Computed values

## the gas-phase reaction Al(N(CH3)2)2(Me-amd) → Al(CH3NC(CH2)NCH3)(N(CH3)2) + HN(CH3)2, Me-amd: N,N'-dimethylacetamidinate
ωB97M-V//PBE0-D3(BJ) results
remark: this method missed its lab check on main-group barriers; the saddle lies below the separated products
transition-state enthalpy relative to reactants at 298 K, one step: 171.3 kJ mol⁻¹

## gas-phase reaction Al(EtCp)(CH3)2 → AlH(CH3)2 + cyclo[C(CHCH3)CHCHCHCH]
rev-vdW-DF2//PBE0-D3(BJ) results
remark: the same calculation in ωB97M-V missed its lab check on main-group barriers; the saddle lies below the separated products; a bond opens before this saddle, over an unknown barrier
transition-state enthalpy relative to reactants at 298 K, one step: 134.6 kJ mol⁻¹

## the gas-phase reaction Ti(OMe)4 + H2S → Ti(OMe)3(SH) + MeOH
r²SCAN-D4//PBE0-D3(BJ) results
remark: not checked against measurements; the saddle lies below the separated products; the barrier from the reactants' complex may be much higher
single-step enthalpy barrier at 298 K from separated reactants: 13.2 kJ mol⁻¹

## gas-phase reaction Al(CH2CHCH2)I2 → Al(CH2CHCH)I + HI
CCSD(T)//PBE0-D3(BJ) results
remark: the same calculation in ωB97M-V missed its lab check on main-group barriers; the saddle lies below the separated products
transition-state enthalpy relative to reactants at 298 K, one step: 216.2 kJ mol⁻¹

## homogeneous gas reaction MoO2Br2 + SiH4 → Mo(SiH3O)(OH)Br2 (addition route)
ωB97M-V//ωB97X-D3(BJ) results
remark: not checked against measurements
activation enthalpy at 298 K relative to the separated reactants on the singlet surface: 180.0 kJ mol⁻¹

## gas-phase reaction GeEt4 + H2S → GeEt3(SH) + C2H6
ωB97M-V//PBE0-D3(BJ) results
remark: not checked against measurements; the barrier from the reactants' complex may be much higher
single-step enthalpy barrier at 298 K from separated reactants: 191.5 kJ mol⁻¹
Gibbs free energy of activation at 298 K and 1 bar (one step, relative to separated reactants): 235 kJ mol⁻¹
Gibbs free energy of activation at 500 K and 1 bar (one step, relative to separated reactants): 264 kJ mol⁻¹
Gibbs free energy of activation at 700 K and 1 bar (one step, relative to separated reactants): 292 kJ mol⁻¹

## the gas-phase oxidative addition RhCp + CH3OH → RhH(CH3O)Cp
PW6B95-D3(BJ)//ωB97X-D3(BJ) results
remark: the same calculation in ωB97M-V missed its lab check on activation energies
ΔH‡ (298 K, triplet path, vs. separated reactants): 41.6 kJ mol⁻¹

## the gas-phase reaction Sb(OEt)3 + NH3 → Sb(NH2)(OEt)2 + EtOH
ωB97M-V//PBE0-D3(BJ) results
remark: not checked against measurements; the barrier from the reactants' complex may be much higher
single-step enthalpy barrier at 298 K from separated reactants: 73.8 kJ mol⁻¹
Gibbs free energy of activation at 298 K and 1 bar (one step, relative to separated reactants): 125 kJ mol⁻¹
Gibbs free energy of activation at 500 K and 1 bar (one step, relative to separated reactants): 159 kJ mol⁻¹
Gibbs free energy of activation at 700 K and 1 bar (one step, relative to separated reactants): 193 kJ mol⁻¹